Computed values

Σ73 (661)[1-10] symmetric tilt grain boundary in fcc Al by r2SCAN -> shortest Al-Al distance 2.58 Å
the Σ21 (4-21)[11-2] symmetric tilt grain boundary in L12 Al3Sc by r2SCAN -> shortest Al-Al distance 2.57 Å, shortest Al-Sc distance 2.75 Å, shortest Sc-Sc distance 3.11 Å
Σ9 (221)[1-10] symmetric tilt grain boundary in CsCl-type NiAl by r2SCAN (remark: a lower structure may exist) -> shortest Al-Al distance 2.65 Å, shortest Al-Ni distance 2.34 Å, shortest Ni-Ni distance 2.40 Å